DFT results

Measurements on YMnO3 (hexagonal, P63cm) find a density of 5.14 g/cm³ (single crystal). r2SCAN predicts that orthorhombic yttrium manganite has a density of 5.65 g/cm³, an energy above competing phases of -24 meV/atom and a cohesive energy of 6.20 eV/atom. r2SCAN predicts that Pr2S8Si2Sn [Cc] has a density of 3.71 g/cm³ and an energy above competing phases of -2 meV/atom. r2SCAN predicts that AsS3Sc4 [R-3m] has a density of 3.95 g/cm³, an energy above competing phases of 14 meV/atom and a states at Fermi level of 0.45 per eV per atom. r2SCAN+rVV10 predicts that calcium nitride chloride (Ca2NCl) [R-3m] has a density of 2.88 g/cm³, an energy above competing phases of -143 meV/atom and a cohesive energy of 4.53 eV/atom. PBEsol predicts that Sb3SmV [Pbcm] has a density of 7.99 g/cm³, an energy above competing phases of -2 meV/atom and a states at Fermi level of 0.52 per eV per atom. r2SCAN predicts that CuPd2Pt [Cmmm] has a density of 13.73 g/cm³, an energy above competing phases of -7 meV/atom, a cohesive energy of 4.54 eV/atom and a states at Fermi level of 0.96 per eV per atom. r2SCAN+rVV10 gives N2SiSr [P21/c] a density of 4.38 g/cm³, an energy above competing phases of -93 meV/atom and a cohesive energy of 5.55 eV/atom. r2SCAN+rVV10 predicts that As2Cs2In2O [C2/m] has a density of 5.36 g/cm³, an energy above competing phases of -23 meV/atom and a cohesive energy of 3.21 eV/atom. r2SCAN+rVV10 predicts that MgZn2S3 [Cmc21] has a density of 3.41 g/cm³, an energy above competing phases of 28 meV/atom and a cohesive energy of 3.59 eV/atom. r2SCAN gives As3Ni2Ti4 [Amm2] a density of 6.85 g/cm³, an energy above competing phases of 23 meV/atom, a cohesive energy of 4.93 eV/atom and a states at Fermi level of 0.57 per eV per atom. r2SCAN gives LiY12Co6 [Im-3] a density of 5.06 g/cm³, an energy above competing phases of 37 meV/atom, a cohesive energy of 4.21 eV/atom and a states at Fermi level of 0.94 per eV per atom. r2SCAN+rVV10 predicts that Ag2BaRbTe4 [I4mm] has a density of 6.21 g/cm³, an energy above competing phases of -4 meV/atom, a cohesive energy of 3.29 eV/atom and a states at Fermi level of 0.25 per eV per atom. r2SCAN predicts that Ca2Cu2Si [Immm] has a density of 4.00 g/cm³, an energy above competing phases of 18 meV/atom, a cohesive energy of 3.66 eV/atom and a states at Fermi level of 0.36 per eV per atom. rev-vdW-DF2 predicts that Pt3Se4 [R-3m] has a density of 10.63 g/cm³, an energy above competing phases of 11 meV/atom and a states at Fermi level of 0.34 per eV per atom. r2SCAN predicts that PbTi2O6 [C2/m] has a density of 6.10 g/cm³, an energy above competing phases of 17 meV/atom and a cohesive energy of 5.77 eV/atom. In experiments on GeSe2 (layered, α-GeS2 type, P21/c), the density is 4.39 g/cm³. In experiments on GeSe2 (phase not stated), the cohesive energy is 3.14 eV per atom (heats of formation). r2SCAN+rVV10 predicts that cristobalite-like GeSe2 [I-42d] has a density of 4.73 g/cm³, an energy above competing phases of -34 meV/atom and a cohesive energy of 3.46 eV/atom. r2SCAN gives GeIn2Te [I-42d] a density of 5.45 g/cm³, an energy above competing phases of -9 meV/atom and a cohesive energy of 2.99 eV/atom. r2SCAN predicts that NiSi2Zr [Cmcm] has a density of 5.89 g/cm³, an energy above competing phases of 9 meV/atom, a cohesive energy of 5.69 eV/atom and a states at Fermi level of 0.19 per eV per atom. Measurements on Na2GeO3 (Cmc21) find a density of 3.31 g/cm³ (295 K). r2SCAN gives Na2GeO3 [Cmc21] a density of 3.37 g/cm³, an energy above competing phases of -57 meV/atom and a cohesive energy of 4.36 eV/atom. r2SCAN gives Cu4Mo5O17 [P-1] a density of 5.35 g/cm³, an energy above competing phases of 1 meV/atom and a cohesive energy of 5.26 eV/atom. r2SCAN gives Sc6Ga2O [Fm-3m] a density of 4.21 g/cm³, an energy above competing phases of 47 meV/atom, a cohesive energy of 4.68 eV/atom and a states at Fermi level of 0.73 per eV per atom. r2SCAN predicts that BiCoTi [F-43m] has a density of 9.77 g/cm³ and a cohesive energy of 4.17 eV/atom. r2SCAN gives Co2Ni5 [C2/m] a density of 9.23 g/cm³, an energy above competing phases of 15 meV/atom, a cohesive energy of 4.67 eV/atom and a states at Fermi level of 0.88 per eV per atom. r2SCAN gives AlFeHf [Cmcm] a density of 9.21 g/cm³, an energy above competing phases of 7 meV/atom, a cohesive energy of 5.27 eV/atom and a states at Fermi level of 0.40 per eV per atom.